Computed values

1. Mo2SSe3, two-dimensional structure, isotropic in-plane strain of -0.8%: GLLB-SC hole effective mass mh* harmonically averaged over directions 0.619 m0
2. 1T-platinum diselenide (P-3m1, No. 164): LDA electronic DOS in a window of about ±0.2 eV centered on the Fermi energy 0.251 states/eV per atom